Q: What does DFT-PBEsol give for Cl2 Cs2 I2 Mg1 (space group I4/mmm, No. 139)?
A: The static εr is 8.7.

Q: What does DFT-HSE06 give for LuMg5Pd3Zn3 (space group Imm2)?
A: The density of states N(E) averaged over approximately EF ± 0.4 eV is 0.315 states/eV per atom.